Computed values

BaAg2SnS2Se2 (C2) by PET-OMat-S+D3(BJ) (machine-learned potential) => energy of formation -0.79 eV per atom
Y2LaSi6 (P6/mmm) by hybrid DFT (HSE06) (remark: doubtful: it includes the strain energy of another functional's geometry) => energy of formation -0.58 eV per atom
NbWB2 (Amm2) by hybrid DFT (HSE06) => energy of formation -0.68 eV per atom
YRh3Sn2 (P6mm) by DFT-PBEsol => energy of formation -0.69 eV per atom
SrAu2Al3 (P6/mmm) by r2SCAN+rVV10 => energy of formation -0.57 eV per atom
CaCd2Al2Se6 (P1) by PET-OMAD-S (machine-learned potential) => energy of formation -0.85 eV per atom
ZnSnS3 (R-3) by r2SCAN+D3(BJ) => energy of formation -0.67 eV per atom
BaSrLa4Ca2O10 (I422) by r2SCAN+D3(BJ)-ATM => energy of formation -3.28 eV per atom
Hf3ScPd2Au6 (I4mm) by PET-OMat-S (machine-learned potential) => energy of formation -0.74 eV per atom
Pb2Ge3 (R3m) by hybrid DFT (HSE06) => energy of formation 0.24 eV per atom
Heusler ZrNi2In (Fm-3m) by PET-OMat-S (machine-learned potential) => energy of formation -0.43 eV per atom
BeCdGe2Bi4 (I-4) by hybrid DFT (HSE06) => energy of formation 0.19 eV per atom
Ca4AsSbO (I4mm) by hybrid DFT (HSE06) (remark: doubtful: it includes the strain energy of another functional's geometry) => energy of formation -1.78 eV per atom
Al4PBiSb2 (R3m) by DFT (r2SCAN) => energy of formation -0.24 eV per atom
PbTe3 (P4/mmm) by DFT (LDA) => energy of formation -0.16 eV per atom
Ga5P3As2 (Imm2) by DFT (LDA) => energy of formation -0.38 eV per atom
MoAl3 (P63/mmc) by DFT (LDA) (remark: doubtful: it includes the strain energy of another functional's geometry) => energy of formation -0.14 eV per atom
TiRh3 (P63/mmc) by DFT-PBEsol => energy of formation -0.62 eV per atom
VGeS4 (I41md) by DFT (r2SCAN) => energy of formation -0.49 eV per atom
C2BiO3 (C2/m) by OFR2 (remark: doubtful: it includes the strain energy of another functional's geometry) => energy of formation -0.83 eV per atom
Mn2RhGe (P4/mmm) by DFT (r2SCAN) => energy of formation -0.35 eV per atom
CaLa2Cu (R-3m) by r2SCAN+rVV10 (remark: doubtful: it includes the strain energy of another functional's geometry) => energy of formation 0.09 eV per atom
Sc3O (P63/mcm) by DFT-PBEsol => energy of formation -1.53 eV per atom
Ca3MgAsSe2Cl (Immm) by PET-OMAD-S (machine-learned potential) => energy of formation -1.66 eV per atom
Cu2HgSnTe2Se2 (Fmm2) by optPBE-vdW => energy of formation -0.17 eV per atom
BaCa5Si2O2 (Imm2) by DFT (LDA) (remark: doubtful: it includes the strain energy of another functional's geometry) => energy of formation -1.56 eV per atom
CdBe6S7 (R3m) by PET-MAD-S 1.6+D3(BJ) (machine-learned potential) => energy of formation -1.16 eV per atom
ZrCoGe2Si2 (R3m) by SevenNet-l3i5 (machine-learned potential) => energy of formation -0.37 eV per atom
ScNi4Cu (F-43m) by mBEEF => energy of formation -0.31 eV per atom
TiGeO4 (Cmmm) by DFT-PBEsol => energy of formation -2.46 eV per atom
SrO4 (strontium superoxide) (P2/m) by DFT (LDA) => energy of formation -1.41 eV per atom
BaSrTa2N2Se4 (I4mm) by DFT-PBEsol => energy of formation -1.10 eV per atom